DFT results

compound, symmetry, system, theory, remark, result
α-quartz SiO2, "P3_221, #154", "Ge on the Si site complexed with C on the Si site, charge -1, spin 1/2, about C1 symmetry, nucleus: O with 1 Si at 1.60 Å and 1 Ge at 1.81 Å, 1.81 Å from the atom with the most spin", PBEsol on HSE06 geometries, this charge is never the stable one, ¹⁷O Fermi contact term -63.2 MHz; electron–nuclear dipolar coupling constant T for ¹⁷O (A∥ = A_iso + 2T) -6.14 MHz; ¹⁷O quadrupole coupling constant -5.88 MHz; Voronoi spin population of the atom 0.042 electrons
atomic Cl adsorbate on the RhAl (110) facet terminated by both Al and Rh, -, "1.3 × 10¹⁴ Cl atoms/cm², lowest-energy position", r2SCAN+rVV10 on rescaled rev-vdW-DF2 geometries, the same calculation in rev-vdW-DF2 missed its lab check on pure metals, "adsorption energy (Cl taken from gaseous HCl minus ½ H2, negative if exothermic) -1.32 eV"
the gas-phase dissociation Ru(CO)2(N2) → Ru(CO)(N2) + CO, -, -, CCSD(T)//ωB97X-D3(BJ), not checked against measurements, bond dissociation energy at 0 K 1.92 eV
CO2 adsorbate on a clean CoSi2(111) substrate ending in a Si/Co/Si trilayer, -, molecularly adsorbed at 0.91 per nm², r2SCAN+rVV10 in VASP, not checked against measurements, adsorption energy E_ads (negative = exothermic) -0.96 eV
"amorphous multicomponent oxide with In, Ga and Zn cations in a mole ratio of 2:1:3", -, "O atom (bonded to 2 In, 1 Ga and 1 Zn; 3.07 Å from the defect) at an O vacancy holding two H (charge 0; as two H on metals; the missing O was bonded to 1 In, 1 Ga and 2 Zn; nearest metals Ga at 1.9 Å, Zn at 2.1 Å, Zn at 2.1 Å, In at 2.4 Å and Zn at 3.3 Å)", r2SCAN meta-GGA, not checked against measurements; a learned potential made the glass; with the core hole its sign may differ, "O 1s binding energy shift in the initial-state approximation, relative to the O mean in the pristine film 0.81 eV; O 1s binding energy shift in the initial-state approximation, relative to the same atom without the defect 0.03 eV"
SiH(CH3)3 + HCl → SiCl(CH3)3 + H2 protolysis transition state in the gas phase, -, reaction path with spin multiplicity 1, ωB97X-D3(BJ), -, magnitude of the imaginary vibrational frequency 642 cm⁻¹; length of the additional Si-H bond between the two reactants 1.85 Å; Mayer bond order (MBO) of the additional Si–H bond linking the reactants 0.20; sum of Hirshfeld atomic charges Σq over the fragment from reactant 1 0.28 e
gas-phase dissociative electron attachment e⁻ + tBu-amd → CH3C(N)NC(CH3)3⁻ + tBu, -, "parent molecule: the neutral radical of the N,N'-di-tert-butylacetamidinato ligand", B2GP-PLYP-D3(BJ)//ωB97X-D3(BJ), not checked against measurements, "E_th (thermochemical, 0 K) 0.77 eV"
Ir(111) with adsorbed SiF(CH3)3, -, -, r2SCAN+rVV10//rev-vdW-DF2, the same calculation in rev-vdW-DF2 missed its lab check, E_ads (negative if bound) -0.54 eV; formation energy w.r.t. CH4(g) + SiH4(g) + HF(g) + H2(g) -1.27 eV
reaction Ru(EtCp)(dmpd)* → Ru(EtCp)* + dmpd* on Ru(0001) precovered with 10.1 H per nm², -, "1.59 nm² cell, dmpd: 2,4-dimethylpentadienyl", harmonic transition-state theory on r2SCAN+rVV10//rev-vdW-DF2, "the same calculation in rev-vdW-DF2 missed its lab check on clean surfaces' barriers; the search may have missed a lower arrangement of the layer; only an estimate, as no saddle converged; may be too fast, as any rise to the separated fragments isn't counted; further bonds break past the saddle", log10(k_f/s⁻¹) at 200 °C 7.4; log10(k_f/s⁻¹) at 300 °C 8.4; log10(k_f/s⁻¹) at 400 °C 9.1
Al3Zr, "I4/mmm, #139", "vacancy-mediated Zr self-diffusion jump, D0_23 structure, jump vector (0, 0, -0.24) in fractional coordinates, jump length 4.09 Å", RPBE + a wind-force scattering model, "the same calculation in r2SCAN missed its lab check; may depend on the cell's size; the crystal distorts easily, so it may depend on the cell; another atom leaves its site on the way; its sign is often wrong in transition metals", "wind effective valence times resistivity, K, with the current parallel to the atomic jump (negative sign for a wind force along the electron flow) -325 μΩ cm"
gaseous ZnCp⁻, -, "singlet, anion of: (cyclopentadienyl)zinc", ωB97X-D3(BJ), -, central atom–ligand distance d(Zn–C) 2.767 Å
BN, "P-6m2, #187", -, RPBE//rev-vdW-DF2, not checked against measurements, "harmonic-phonon reaction enthalpy for formation from α-boron and N2 gas (298 K, 1 bar) -1.076 eV/atom"
"Si(100)-(2×1):H,OH with one of each on every dimer and all OH along the same edge of the row", -, "reacted MoO2Cl2 (inserted into a surface Si-Si bond), adsorbed at a surface density of 0.85 × 10¹⁴ per cm²", r2SCAN on r2SCAN+rVV10 geometries, other products may be lower, E_vac(with adsorbate) − E_vac(without adsorbate) 0.74 eV
a-HfO2 with an OH site density of 6.7 sites/nm², -, "reaction [C4H9N]H* + Hf(NMe2)4 → [C4H9N]Hf(NMe2)3* + HNMe2 (Hf(NMe2)4 = tetrakis(dimethylamido)hafnium) at a full inhibitor layer of butylamine (bound by BuNH2 + OH* → C4H10N* + H2O; 4.2 per nm²), 1.19 nm² surface unit cell", r2SCAN+rVV10, not checked against measurements; one patch of a glass that a learned potential made, "ΔE_TS (vs. separated reactants) 1.52 eV; activation energy E_a referenced to the adsorbed state 2.26 eV; reaction energy with the products still adsorbed, referenced to the separated reactants 0.51 eV; net reaction energy with reactants and products at infinite separation 0.34 eV"
H_i in an a-ZrO2 stack between TiN(001) electrodes with 5.2 O/nm² in excess, -, "2.0 Å from the outermost electrode layer at interface 1, areal density 8.6×10¹³ cm⁻²", GGA-PBEsol, one site in one model; its own relaxation would lower it; not checked against measurements, "E_form (E_F = electrode Fermi level, μ referenced to molecular H2) -0.29 eV"
a shorted capacitor of wurtzite Al0.67Sc0.33N (0001) between Al(111) electrodes, -, "8 cation planes thick, ordered alloy with zigzag chains of the rarer cation, fcc Al strained to fit the film, abrupt single-domain model, with 1/3 N removed for each outermost cation at its top interface, polarized away from the top interface", r2SCAN+rVV10, not checked against measurements, P_z(film center)/P_z(bulk) 101 %
B2 ScRh, "Pm-3m, #221", -, RPBE + Boltzmann transport with electron-phonon scattering, the same calculation in r2SCAN missed its lab check; may not be converged, "electron-phonon resistivity ρ_e-ph at T = 295 K 3.71 μΩ cm; λ_mfp at 295 K, from ρλ/ρ_e-ph 44.7 nm"
"H_ad–Ta_Mo complex, free-standing 2H-phase MoTe2 single layer", -, -, HSE06 hybrid DFT, "the same atoms are lower as another defect; may be a broken-symmetry spin state; such sites, shapes and spins missed their lab check", "total spin moment, charge state -1 1 Bohr magnetons"
Ni/Si-terminated NiSi(111) with adsorbed CH3N(CH3)CHCH(CH3)O, -, -, rev-vdW-DF2, -, minimum adsorbate–surface O–Si distance 1.67 Å; minimum adsorbate–surface C–Si distance 2.00 Å; minimum adsorbate–surface N–Si distance 2.06 Å; max. C-C bond length (adsorbate) 1.53 Å; d_C–O of the adsorbed species 1.43 Å; longest C-N bond length in the adsorbate 1.54 Å
the gas-phase dissociative electron attachment e⁻ + MoCl2(OH) → MoCl(OH) + Cl⁻, -, -, CCSD(T)//ωB97X-D3(BJ), not checked against measurements, "E_th (thermochemical, 0 K) 0.60 eV"
V_O in a-In-Ga-Zn-O (In:Ga:Zn = 2:3:1), -, "174-atom cell, configuration 5, Fermi energy at the conduction band edge, ½O2 reference", HSE06 hybrid DFT, a learned potential made the glass; not checked against measurements, "sum of the lowest formation energy and the long-range migration barrier, charge +2 3.58 eV"
"(Y, Nb)-codoped t-ZrO2 (P42/nmc) with dopants on 3.12% and 3.12% of cation sites, respectively", -, "stress-free, Zr30YNbO64 SQS supercell, one configuration", HSE06 on r2SCAN+rVV10 geometries, not checked against measurements, "highest occupied state relative to that of the ferroelectric Pca2_1 phase (anion alignment) -0.19 eV; conduction band edge relative to that of the polar Pca21 phase, with levels aligned at the anions 0.13 eV"
"amorphous multicomponent oxide with In, Ga and Zn cations in a mole ratio of 3:1:2", -, "O atom (of a hydroxyl; neighbours Ga at 1.94 Å (which has 5 O), In at 2.26 Å (7 O); H at 0.975 Å; 0.97 Å from the defect) at interstitial H (charge -1; as a hydroxyl; nearest metals Ga at 2.4 Å, In at 2.6 Å, Zn at 2.7 Å, In at 2.7 Å and In at 2.9 Å)", LAK ΔSCF on r2SCAN geometries, "a learned potential made the glass; metals trap two of the electrons, and in HSE06 such forms are almost never as stable as charge +1; includes a lasting rearrangement of the glass; without the cell's charged background, about 0.2 eV higher per unit of positive charge", O 1s core-level binding energy shift relative to the O average in the defect-free film 1.57 eV
aqueous cleavage of the Si-O bond of Si(C2H5)(OH)2-OSiH3 (a cluster model of a low-k film or a silane's monolayer) by H3PO4, -, "3 extra explicit H2O, [etchant] = 1 M, associative pathway", ωB97M-V/C-PCM//B3LYP-D4, this method missed its lab check; the change with temperature is unreliable, log10 of the Eyring rate constant per bond (s⁻¹) at 80 °C and 1 M etchant -1.5; log10 of the Eyring rate constant per bond (s⁻¹) at 160 °C and 1 M etchant -0.7